Computed values

| Formula | Symmetry | Case | Method | Remark | Result |
|---|---|---|---|---|---|
| SrPdSi | No. 198 | - | DFT (LDA) | - | density of states within about 0.4 eV of the Fermi level 0.320 states/eV per atom |
| InAl2Ga2Sb5 | No. 44 | - | DFT-PBEsol | - | formation energy -0.10 eV/atom |
| α-Ti3C2Si | - | B_C defect, on 1 of 16 sublattice sites | DFT (LDA) | - | density of states within about 0.4 eV of the Fermi level 0.301 states/eV per atom |
| W8Ru(100) | No. 139 | slab thickness = 9.4 Å | hybrid DFT (HSE06) | doubtful: it includes the strain energy of another functional's geometry | surface energy 4.43 J/m2 |
| Hg2Zn3S5(100) | No. 44 | slab thickness = 7.8 Å | DFT (LDA) | doubtful: it includes the strain energy of another functional's geometry | surface energy 0.47 J/m2 |
| TiTa2Ru4Al | No. 166 | - | DFT-PBEsol | - | lowest optical phonon at the zone centre (negative if imaginary) 109.4 cm⁻¹ |
| Al2S2Se | No. 109 | V_Al⁰ defect, 40-atom host supercell | DFT (LDA) | - | net spin moment of the cell 1.001 μB; largest spin moment on one atom 0.265 μB |
| TaPd3 | P63/mmc | (10-10) surface, 14.2 Å film | DFT (r2SCAN) | - | mean distance to the nearest neighbour 2.684 Å; distance between the film's outermost nuclei 12.66 Å; shortest distance between two atoms 2.619 Å |
| SrMgZn2F8 | Cmmm | - | r²SCAN+D3(BJ) | - | formation energy -3.25 eV/atom |
| MgGa2 | No. 139 | Al_Mg defect, on 1 of 9 sublattice sites | DFT (r2SCAN) | doubtful | density of states within about 0.4 eV of the Fermi level 0.367 states/eV per atom |
| breyite (CaSiO3) | - | Bi_Si defect (site 1 of 3), on 1 of 6 sublattice sites | WC | doubtful: it includes the strain energy of another functional's geometry | substitution energy 8.00 eV |
| Ca2Ir2GaAl(001) | No. 15 | slab thickness = 6.2 Å | DFT (r2SCAN) | - | work function 3.65 eV |
| Zr2Ti3C5 | No. 166 | V_Ti⁰ defect (site 2 of 2), 40-atom host supercell | r²SCAN+D3(BJ)-ATM | - | density of states within about 0.4 eV of the Fermi level 0.245 states/eV per atom |
| Nb2W2Se5Te3 | No. 1 | Bi_Te defect (site 3 of 3), on 1 of 6 sublattice sites | SCAN+rVV10 | doubtful: it includes the strain energy of another functional's geometry | substitution energy 1.01 eV |
| Co5Ni3B4 | No. 38 | - | DFT (r2SCAN) | - | density of states within about 0.4 eV of the Fermi level 0.657 states/eV per atom; spin polarisation near the Fermi level -51.33 %; largest spin moment on one atom 1.509 μB |
| Y4Co4Ga | C2/m | neutral Co interstitial, 27-atom cell | DFT-PBEsol | - | largest shift of a host atom 0.364 Å |